Relaxed structures from a DFT study of Cd on Ga's site at the threading edge (a-type) dislocation in GaN (P63mc)

They can include metastable forms and reference structures, such as a clean host or a free molecule. Learned potentials proposed many of the starting structures, and made any amorphous part.

The host after the guest has left (340 Ga and 340 N atoms), relaxed in r2SCAN:
680
Lattice="27.1075 0 -0.0001 1.6682 27.6389 -0.0003 0 0 10.3674" pbc="T T T"
Ga 19.447 0.183 0.005
Ga 22.798 0.19 0.001
Ga 16.059 0.335 0.009
Ga 26.207 0.355 0
Ga 2.513 0.542 0
Ga 12.664 0.529 0.007
Ga 5.912 0.698 0.002
Ga 9.275 0.696 0.004
Ga 17.817 2.948 0.001
Ga 21.131 2.895 -0.001
Ga 14.461 3.099 0.001
Ga 11.057 3.304 0
Ga 7.601 3.466 0.001
Ga 16.761 17.047 0
Ga 13.767 17.247 0.006
Ga 10.721 17.379 0.002
Ga 18.437 19.792 0.018
Ga 15.419 19.98 0.015
Ga 12.331 20.112 0.008
Ga 9.202 20.174 0.002
Ga 17.394 22.623 0.024
Ga 14.109 22.797 0.011
Ga 7.611 22.911 0
Ga 10.856 22.895 0.005
Ga 22.787 25.04 0.017
Ga 19.327 25.202 0.017
Ga 26.263 25.25 0
Ga 15.927 25.401 0.012
Ga 5.93 25.589 0
Ga 9.251 25.634 0.003
Ga 12.57 25.568 0.007
Ga 20.623 22.481 0.533
N 21.241 19.548 1.765
N 18.032 8.448 1.945
N 21.159 8.385 1.943
N 24.294 8.414 1.942
N 27.404 8.537 1.941
N 14.942 8.594 1.945
N 3.332 8.755 1.934
N 11.928 8.809 1.935
N 6.155 9.161 1.888
N 9.113 9.196 1.885
N 19.642 11.199 1.934
N 22.705 11.171 1.93
N 16.612 11.346 1.939
N 25.754 11.271 1.931
N 1.649 11.483 1.931
N 13.62 11.555 1.938
N 4.582 11.791 1.919
N 10.687 11.833 1.921
N 7.631 11.932 1.915
N 21.182 13.942 1.915
N 24.202 13.997 1.916
N 18.182 14.092 1.93
N 27.189 14.215 1.925
N 15.202 14.312 1.94
N 3.051 14.48 1.928
N 12.225 14.535 1.936
N 6.093 14.639 1.929
N 9.177 14.656 1.932
N 22.672 16.703 1.887
N 19.735 16.811 1.909
N 25.634 16.932 1.912
N 16.773 17.065 1.942
N 1.502 17.195 1.928
N 13.778 17.267 1.946
N 4.547 17.359 1.934
N 7.636 17.423 1.939
N 10.727 17.392 1.943
N 24.02 19.622 1.9
N 26.968 19.901 1.921
N 2.933 20.065 1.936
N 6.058 20.158 1.943
N 9.201 20.176 1.948
N 24.84 22.469 1.948
N 28.179 22.683 1.949
N 19.444 0.165 1.975
N 22.798 0.168 1.97
N 16.05 0.319 1.973
N 26.206 0.321 1.964
N 2.511 0.508 1.964
N 12.664 0.5 1.972
N 5.912 0.676 1.971
N 9.274 0.675 1.974
N 17.816 2.93 1.966
N 21.13 2.88 1.963
N 24.451 2.922 1.961
N 0.719 3.062 1.961
N 14.457 3.078 1.966
N 4.137 3.257 1.967
N 11.056 3.274 1.97
N 7.6 3.457 1.982
N 19.517 5.632 1.956
N 22.77 5.621 1.954
N 16.253 5.72 1.959
N 26.044 5.691 1.955
N 2.263 5.847 1.96
N 12.941 5.886 1.963
N 5.681 6.119 1.972
N 9.532 6.158 1.973
N 18.414 19.782 1.953
N 15.413 19.991 1.958
N 12.328 20.118 1.953
N 21.229 21.043 1.962
N 17.399 22.599 1.987
N 4.354 22.829 1.951
N 14.107 22.784 1.969
N 7.61 22.899 1.955
N 10.854 22.884 1.961
N 22.8 25.031 1.987
N 19.287 25.215 1.982
N 26.266 25.217 1.964
N 2.568 25.415 1.959
N 15.92 25.372 1.976
N 12.568 25.546 1.97
N 5.929 25.565 1.961
N 9.25 25.615 1.966
Ga 22.676 18.484 2.546
Ga 20.958 24.161 2.53
Ga 19.465 2.017 2.594
Ga 22.794 2.018 2.592
Ga 16.104 2.156 2.597
Ga 26.166 2.157 2.592
Ga 2.465 2.344 2.595
Ga 12.718 2.342 2.598
Ga 5.897 2.532 2.599
Ga 9.3 2.535 2.6
Ga 21.14 4.722 2.59
Ga 17.865 4.773 2.592
Ga 24.421 4.763 2.589
Ga 0.635 4.894 2.59
Ga 14.556 4.913 2.593
Ga 4.027 5.09 2.596
Ga 11.175 5.112 2.597
Ga 7.593 5.319 2.635
Ga 19.576 7.471 2.59
Ga 22.736 7.46 2.588
Ga 25.892 7.528 2.588
Ga 16.436 7.558 2.592
Ga 1.903 7.669 2.59
Ga 13.341 7.708 2.593
Ga 4.929 7.881 2.592
Ga 10.338 7.915 2.592
Ga 21.167 10.217 2.586
Ga 24.259 10.247 2.585
Ga 18.084 10.283 2.589
Ga 15.046 10.435 2.591
Ga 27.322 10.375 2.585
Ga 3.221 10.594 2.584
Ga 12.054 10.647 2.587
Ga 6.139 10.954 2.585
Ga 9.138 10.981 2.585
Ga 19.644 13.021 2.582
Ga 22.709 12.991 2.577
Ga 25.758 13.1 2.578
Ga 16.626 13.182 2.587
Ga 1.646 13.322 2.58
Ga 13.642 13.396 2.588
Ga 4.612 13.603 2.585
Ga 10.67 13.642 2.59
Ga 7.638 13.73 2.587
Ga 21.18 15.741 2.571
Ga 24.225 15.811 2.563
Ga 18.175 15.916 2.58
Ga 27.2 16.05 2.574
Ga 15.211 16.152 2.592
Ga 3.069 16.308 2.582
Ga 12.218 16.361 2.594
Ga 6.106 16.456 2.587
Ga 9.173 16.473 2.591
Ga 19.754 18.607 2.57
Ga 25.582 18.761 2.569
Ga 16.842 18.901 2.608
Ga 1.445 19.032 2.579
Ga 13.83 19.102 2.6
Ga 4.518 19.188 2.585
Ga 10.748 19.22 2.594
Ga 7.633 19.251 2.59
Ga 23.345 21.331 2.603
Ga 18.972 21.537 2.608
Ga 26.594 21.706 2.573
Ga 15.687 21.812 2.601
Ga 2.755 21.889 2.58
Ga 12.449 21.948 2.596
Ga 5.999 21.988 2.586
Ga 9.226 22.007 2.591
Ga 24.587 24.291 2.589
Ga 17.568 24.441 2.604
Ga 28.022 24.505 2.585
Ga 14.203 24.62 2.599
Ga 4.282 24.66 2.587
Ga 7.599 24.735 2.591
Ga 10.892 24.722 2.595
Ga 22.784 26.897 2.598
Ga 19.38 27.038 2.6
Ga 26.203 27.055 2.59
Ga 2.512 27.246 2.591
Ga 15.988 27.215 2.598
Ga 5.909 27.407 2.592
Ga 12.604 27.392 2.597
Ga 9.26 27.462 2.595
Ga 7.644 8.447 2.714
N 22.686 18.434 4.449
N 21.141 4.737 4.549
N 24.419 4.781 4.547
N 0.63 4.919 4.548
N 19.579 7.471 4.537
N 22.735 7.462 4.536
N 25.885 7.527 4.533
N 16.445 7.553 4.537
N 1.887 7.661 4.529
N 13.364 7.694 4.532
N 4.898 7.857 4.521
N 10.377 7.887 4.52
N 7.649 8.154 4.508
N 21.165 10.21 4.527
N 24.263 10.237 4.526
N 18.08 10.271 4.53
N 15.041 10.416 4.532
N 27.331 10.357 4.525
N 3.234 10.573 4.523
N 12.048 10.627 4.527
N 6.158 10.91 4.503
N 9.126 10.94 4.502
N 19.635 13.007 4.519
N 22.712 12.978 4.514
N 25.776 13.076 4.515
N 16.612 13.161 4.527
N 1.668 13.297 4.521
N 13.629 13.375 4.531
N 4.632 13.578 4.517
N 10.658 13.619 4.521
N 7.642 13.708 4.515
N 21.173 15.725 4.496
N 24.245 15.777 4.492
N 18.162 15.896 4.514
N 27.221 16.022 4.513
N 15.204 16.134 4.536
N 3.087 16.286 4.522
N 12.209 16.342 4.534
N 6.115 16.44 4.525
N 9.172 16.458 4.529
N 19.768 18.604 4.488
N 25.6 18.723 4.496
N 16.866 18.893 4.55
N 1.456 19.011 4.523
N 13.836 19.087 4.546
N 4.525 19.177 4.531
N 7.636 19.243 4.536
N 10.75 19.211 4.541
N 23.413 21.334 4.521
N 26.615 21.709 4.536
N 2.761 21.894 4.54
N 6.001 21.994 4.544
N 9.228 22.012 4.548
N 20.991 24.228 4.53
N 19.463 2.039 4.559
N 22.795 2.041 4.557
N 16.106 2.179 4.56
N 26.168 2.19 4.553
N 2.467 2.379 4.557
N 12.718 2.372 4.563
N 5.9 2.556 4.568
N 9.299 2.557 4.57
N 17.867 4.788 4.55
N 14.563 4.931 4.552
N 4.024 5.118 4.558
N 11.181 5.136 4.561
N 7.598 5.33 4.593
N 18.953 21.596 4.558
N 15.688 21.812 4.567
N 12.452 21.95 4.555
N 24.592 24.322 4.561
N 17.562 24.46 4.577
N 28.023 24.535 4.55
N 14.203 24.637 4.565
N 4.284 24.683 4.55
N 10.893 24.737 4.558
N 7.6 24.752 4.553
N 22.783 26.916 4.573
N 19.384 27.06 4.569
N 26.207 27.092 4.556
N 15.985 27.245 4.565
N 2.516 27.282 4.554
N 5.913 27.435 4.558
N 12.602 27.416 4.564
N 9.261 27.484 4.561
Ga 24.033 19.633 5.114
Ga 24.835 22.467 5.141
Ga 19.447 0.187 5.192
Ga 22.798 0.189 5.185
Ga 16.054 0.342 5.195
Ga 26.207 0.355 5.183
Ga 2.512 0.542 5.184
Ga 12.662 0.531 5.191
Ga 5.912 0.698 5.185
Ga 9.275 0.696 5.188
Ga 17.817 2.95 5.185
Ga 21.13 2.896 5.183
Ga 24.451 2.943 5.181
Ga 0.718 3.092 5.181
Ga 14.46 3.101 5.185
Ga 4.138 3.291 5.182
Ga 11.057 3.305 5.184
Ga 7.601 3.467 5.185
Ga 19.519 5.638 5.179
Ga 22.769 5.629 5.178
Ga 16.258 5.727 5.178
Ga 26.04 5.701 5.175
Ga 2.257 5.859 5.172
Ga 12.949 5.893 5.173
Ga 5.683 6.143 5.17
Ga 9.528 6.186 5.169
Ga 18.034 8.438 5.18
Ga 21.159 8.379 5.178
Ga 24.294 8.407 5.177
Ga 27.402 8.524 5.177
Ga 14.948 8.577 5.181
Ga 3.326 8.734 5.178
Ga 11.938 8.785 5.179
Ga 6.191 9.105 5.159
Ga 9.087 9.14 5.156
Ga 19.638 11.182 5.177
Ga 22.708 11.156 5.174
Ga 16.602 11.324 5.18
Ga 25.766 11.251 5.174
Ga 1.663 11.46 5.173
Ga 13.611 11.531 5.179
Ga 4.605 11.762 5.172
Ga 10.67 11.804 5.175
Ga 7.634 11.907 5.171
Ga 21.18 13.92 5.171
Ga 24.222 13.969 5.166
Ga 18.167 14.065 5.176
Ga 27.211 14.19 5.168
Ga 15.186 14.289 5.182
Ga 3.073 14.457 5.173
Ga 12.208 14.512 5.182
Ga 6.103 14.622 5.176
Ga 9.172 14.639 5.179
Ga 22.703 16.649 5.151
Ga 19.717 16.766 5.167
Ga 25.655 16.91 5.16
Ga 16.764 17.047 5.19
Ga 1.518 17.175 5.171
Ga 13.767 17.247 5.19
Ga 4.556 17.346 5.178
Ga 7.637 17.414 5.181
Ga 10.721 17.379 5.186
Ga 18.444 19.792 5.214
Ga 26.967 19.887 5.166
Ga 15.42 19.979 5.203
Ga 2.932 20.06 5.176
Ga 12.331 20.112 5.192
Ga 6.059 20.157 5.181
Ga 9.201 20.174 5.186
Ga 17.362 22.633 5.224
Ga 28.181 22.699 5.166
Ga 4.354 22.844 5.178
Ga 14.102 22.798 5.197
Ga 7.61 22.911 5.183
Ga 10.854 22.895 5.189
Ga 22.789 25.033 5.191
Ga 19.309 25.227 5.209
Ga 26.262 25.25 5.184
Ga 2.566 25.447 5.181
Ga 15.919 25.407 5.199
Ga 5.929 25.589 5.183
Ga 9.251 25.634 5.187
Ga 12.567 25.569 5.191
Ga 21.294 19.309 5.316
Ga 20.512 22.537 5.318
N 24.078 19.572 7.041
N 26.207 0.321 7.147
N 2.512 0.509 7.147
N 17.817 2.928 7.149
N 21.13 2.877 7.146
N 24.449 2.918 7.145
N 0.718 3.061 7.145
N 19.517 5.63 7.14
N 22.769 5.62 7.138
N 16.253 5.719 7.143
N 26.043 5.689 7.139
N 2.264 5.846 7.143
N 12.942 5.885 7.147
N 18.032 8.447 7.129
N 21.159 8.383 7.127
N 24.294 8.411 7.125
N 27.405 8.534 7.124
N 14.942 8.593 7.129
N 3.332 8.754 7.118
N 11.928 8.808 7.119
N 6.156 9.161 7.072
N 9.114 9.196 7.068
N 19.642 11.196 7.118
N 22.705 11.167 7.114
N 16.61 11.343 7.123
N 25.758 11.263 7.114
N 1.651 11.479 7.115
N 13.62 11.555 7.122
N 4.583 11.79 7.103
N 10.687 11.833 7.105
N 7.631 11.932 7.099
N 21.182 13.936 7.101
N 24.212 13.979 7.098
N 18.176 14.084 7.113
N 27.195 14.206 7.108
N 15.201 14.314 7.124
N 3.054 14.478 7.111
N 12.225 14.535 7.12
N 6.095 14.638 7.112
N 9.178 14.655 7.115
N 22.701 16.658 7.066
N 19.717 16.787 7.09
N 25.65 16.911 7.095
N 16.773 17.072 7.129
N 1.51 17.191 7.111
N 13.776 17.268 7.13
N 4.551 17.358 7.118
N 7.638 17.423 7.122
N 10.727 17.392 7.126
N 21.281 19.508 7.122
N 18.419 19.828 7.14
N 26.993 19.897 7.108
N 15.408 19.994 7.142
N 2.945 20.066 7.118
N 12.328 20.118 7.136
N 6.063 20.158 7.126
N 9.202 20.176 7.132
N 20.598 22.434 7.147
N 24.922 22.48 7.111
N 28.21 22.691 7.124
N 4.363 22.831 7.133
N 7.612 22.9 7.139
N 10.853 22.885 7.144
N 26.27 25.218 7.149
N 2.572 25.418 7.142
N 5.931 25.567 7.145
N 9.251 25.616 7.149
N 19.446 0.16 7.158
N 22.795 0.158 7.154
N 16.054 0.312 7.158
N 12.664 0.501 7.156
N 5.912 0.676 7.154
N 9.275 0.676 7.157
N 14.459 3.075 7.15
N 4.138 3.257 7.151
N 11.056 3.274 7.154
N 7.6 3.457 7.166
N 5.682 6.118 7.156
N 9.532 6.158 7.156
N 17.371 22.603 7.179
N 14.098 22.785 7.152
N 22.783 24.993 7.169
N 19.315 25.191 7.174
N 15.919 25.377 7.16
N 12.568 25.548 7.154
Ga 21.18 15.744 7.745
Ga 24.239 15.787 7.749
Ga 22.697 18.453 7.703
Ga 19.764 18.615 7.725
Ga 19.466 2.013 7.779
Ga 22.792 2.013 7.776
Ga 16.106 2.151 7.781
Ga 26.166 2.157 7.776
Ga 2.465 2.344 7.778
Ga 12.719 2.342 7.782
Ga 5.897 2.532 7.783
Ga 9.3 2.535 7.784
Ga 21.14 4.72 7.774
Ga 17.865 4.771 7.775
Ga 24.42 4.761 7.773
Ga 0.635 4.894 7.774
Ga 14.557 4.912 7.776
Ga 4.027 5.089 7.78
Ga 11.175 5.112 7.781
Ga 7.593 5.319 7.819
Ga 19.576 7.47 7.774
Ga 22.736 7.458 7.772
Ga 25.892 7.526 7.772
Ga 16.436 7.557 7.776
Ga 1.904 7.667 7.774
Ga 13.341 7.707 7.777
Ga 4.929 7.88 7.776
Ga 10.338 7.915 7.775
Ga 21.167 10.216 7.769
Ga 24.26 10.244 7.768
Ga 18.084 10.282 7.773
Ga 15.045 10.433 7.774
Ga 27.325 10.37 7.769
Ga 3.223 10.591 7.768
Ga 12.054 10.647 7.771
Ga 6.14 10.953 7.769
Ga 9.138 10.98 7.769
Ga 19.643 13.019 7.765
Ga 22.71 12.987 7.759
Ga 25.765 13.089 7.761
Ga 16.623 13.178 7.771
Ga 1.651 13.317 7.764
Ga 13.642 13.397 7.772
Ga 4.614 13.602 7.769
Ga 10.671 13.642 7.773
Ga 7.639 13.729 7.771
Ga 18.17 15.909 7.763
Ga 27.214 16.037 7.758
Ga 15.211 16.157 7.776
Ga 3.075 16.305 7.766
Ga 12.217 16.36 7.777
Ga 6.109 16.455 7.771
Ga 9.174 16.472 7.775
Ga 25.625 18.728 7.752
Ga 16.856 18.919 7.786
Ga 1.466 19.026 7.763
Ga 13.831 19.102 7.784
Ga 4.526 19.187 7.769
Ga 10.749 19.22 7.778
Ga 7.635 19.25 7.773
Ga 23.68 21.235 7.847
Ga 19.001 21.612 7.828
Ga 26.666 21.708 7.76
Ga 15.682 21.816 7.787
Ga 2.774 21.89 7.765
Ga 12.447 21.948 7.78
Ga 6.004 21.988 7.77
Ga 9.227 22.008 7.775
Ga 20.99 24.154 7.839
Ga 24.596 24.288 7.775
Ga 17.568 24.439 7.785
Ga 28.03 24.51 7.769
Ga 14.203 24.62 7.783
Ga 4.285 24.662 7.771
Ga 7.6 24.736 7.775
Ga 10.893 24.722 7.779
Ga 22.781 26.882 7.777
Ga 19.385 27.024 7.784
Ga 26.205 27.055 7.775
Ga 2.514 27.248 7.775
Ga 15.988 27.215 7.784
Ga 5.91 27.408 7.776
Ga 12.604 27.393 7.781
Ga 9.26 27.462 7.779
Ga 7.644 8.446 7.898
N 22.743 18.398 9.618
N 19.463 2.037 9.744
N 22.796 2.042 9.74
N 16.107 2.175 9.744
N 26.168 2.19 9.737
N 2.467 2.379 9.741
N 12.718 2.37 9.747
N 21.14 4.736 9.732
N 17.867 4.787 9.734
N 24.419 4.781 9.731
N 0.631 4.918 9.732
N 14.564 4.929 9.736
N 4.024 5.118 9.742
N 11.181 5.135 9.745
N 19.579 7.47 9.721
N 22.735 7.461 9.719
N 25.885 7.527 9.717
N 16.445 7.552 9.721
N 1.887 7.66 9.713
N 13.363 7.693 9.716
N 4.898 7.856 9.704
N 10.377 7.887 9.704
N 7.65 8.154 9.691
N 21.165 10.208 9.711
N 24.264 10.236 9.709
N 18.079 10.27 9.714
N 15.04 10.415 9.716
N 27.333 10.355 9.709
N 3.235 10.573 9.707
N 12.048 10.626 9.71
N 6.158 10.909 9.687
N 9.126 10.939 9.685
N 19.633 13.004 9.702
N 22.713 12.975 9.697
N 25.779 13.071 9.699
N 16.609 13.157 9.711
N 1.67 13.296 9.705
N 13.628 13.374 9.715
N 4.633 13.577 9.701
N 10.658 13.618 9.705
N 7.643 13.708 9.699
N 21.174 15.721 9.678
N 24.253 15.767 9.681
N 18.155 15.885 9.702
N 27.227 16.018 9.698
N 15.201 16.133 9.719
N 3.089 16.285 9.706
N 12.208 16.342 9.718
N 6.116 16.44 9.709
N 9.172 16.458 9.713
N 19.721 18.565 9.652
N 25.614 18.716 9.685
N 16.859 18.892 9.73
N 1.463 19.01 9.707
N 13.834 19.086 9.731
N 4.527 19.177 9.715
N 7.637 19.243 9.72
N 10.75 19.211 9.725
N 23.469 21.296 9.693
N 26.624 21.711 9.723
N 2.764 21.895 9.725
N 6.003 21.994 9.728
N 9.229 22.012 9.733
N 12.454 21.951 9.74
N 24.594 24.317 9.743
N 28.026 24.535 9.734
N 14.205 24.637 9.749
N 4.285 24.683 9.734
N 10.894 24.737 9.741
N 7.601 24.753 9.737
N 22.787 26.919 9.75
N 26.208 27.092 9.74
N 2.516 27.283 9.738
N 5.913 27.435 9.742
N 12.602 27.416 9.748
N 9.261 27.484 9.745
N 5.9 2.556 9.752
N 9.299 2.556 9.754
N 7.598 5.33 9.777
N 18.999 21.594 9.833
N 15.693 21.813 9.754
N 21.016 24.197 9.807
N 17.568 24.457 9.757
N 19.388 27.049 9.751
N 15.987 27.242 9.75
Ga 6.191 9.105 10.342
Ga 9.087 9.139 10.34
Ga 22.707 16.63 10.336
Ga 19.711 16.75 10.346
Ga 25.662 16.903 10.347
Ga 21.29 19.29 10.279
Ga 24.051 19.599 10.348
Ga 24.451 2.944 10.364
Ga 0.718 3.092 10.365
Ga 4.138 3.291 10.366
Ga 19.519 5.637 10.363
Ga 22.769 5.628 10.362
Ga 16.258 5.726 10.362
Ga 26.04 5.701 10.359
Ga 2.257 5.859 10.356
Ga 12.95 5.892 10.357
Ga 5.683 6.143 10.354
Ga 9.528 6.186 10.352
Ga 18.033 8.437 10.363
Ga 21.159 8.378 10.361
Ga 24.294 8.406 10.36
Ga 27.403 8.523 10.361
Ga 14.947 8.575 10.365
Ga 3.326 8.734 10.362
Ga 11.938 8.784 10.363
Ga 19.637 11.18 10.361
Ga 22.709 11.154 10.358
Ga 25.768 11.248 10.358
Ga 16.601 11.322 10.364
Ga 1.664 11.459 10.357
Ga 13.611 11.53 10.363
Ga 4.606 11.762 10.355
Ga 10.669 11.804 10.358
Ga 7.634 11.907 10.355
Ga 21.18 13.915 10.35
Ga 24.225 13.961 10.352
Ga 18.164 14.058 10.36
Ga 27.213 14.188 10.353
Ga 15.185 14.288 10.364
Ga 3.074 14.457 10.357
Ga 12.208 14.512 10.366
Ga 6.104 14.622 10.36
Ga 9.172 14.639 10.363
Ga 1.521 17.174 10.356
Ga 4.558 17.346 10.362
Ga 7.638 17.414 10.365
Ga 26.976 19.887 10.351
Ga 2.936 20.06 10.362
Ga 6.06 20.157 10.366
Ga 24.845 22.474 10.36
Ga 28.185 22.701 10.361
Ga 4.355 22.845 10.364
Ga 2.567 25.447 10.366
